Simulation summary

hexagonal americium(III) iodide (AmI<sub>3</sub>) (P6<sub>3</sub>/m) by PBEsol+SOC -> magnetic moment 1.43 μB/atom